Computed values

compound & symmetry & system & method & remark & energy of formation [eV] \\
\hline
orthorhombic MoB$_4$ & No. 71 & neutral $\mathrm{V_{B}}$, boron-rich, 40 atoms/cell & revPBE & doubtful: it includes the strain energy of another functional's geometry & 2.34 \\
rhombohedral ordered SnS$_{1.25}$Se$_{0.75}$ & No. 160 & neutral $\mathrm{S_{Se}}$, 24-atom supercell, referenced to the pure elements & DFT (PBE) & - & -0.05 \\
trigonal ordered Cd$_{0.5}$Zn$_{0.5}$Te & No. 156 & neutral $\mathrm{Cu_{i}}$, 36-atom supercell, referenced to the pure elements & MACE-MPA-0 (machine-learned potential) & - & 1.09 \\
Sn2Si4CGe5 & P1 & neutral Ge vacancy (site 2 of 5), 24-atom cell, from the pure elements & DFT (r2SCAN) & doubtful & 1.63 \\
WTi3C4 & R-3m & neutral C vacancy (next to 3 Ti and 3 W), 32-atom cell, from the pure elements & DFT (r2SCAN) & - & 0.32 \\
trigonal InAl$_2$As$_3$ & No. 156 & neutral $\mathrm{V_{Al}}$ (site 2 of 2), 24-atom supercell, referenced to the pure elements & MACE-MPA-0+D3(BJ) (machine-learned potential) & - & 2.48 \\
orthorhombic ordered Hf$_{0.75}$Ti$_{0.25}$N & No. 25 & neutral $\mathrm{V_{N}}$ (next to 5 Hf and 1 Ti), 32-atom supercell, referenced to the pure elements & SevenNet-0 (machine-learned potential) & - & 3.52 \\
monoclinic Nb$_6$AsP$_5$ & No. 5 & neutral $\mathrm{V_{P}}$ (site 2 of 3), 36-atom supercell, referenced to the pure elements & MACE-MPA-0 (machine-learned potential) & - & 3.42 \\